{"compound": "rhombohedral Se2SnSr", "space_group": "R-3m", "method": "BEEF-vdW", "volume [Å³/atom]": 30.8}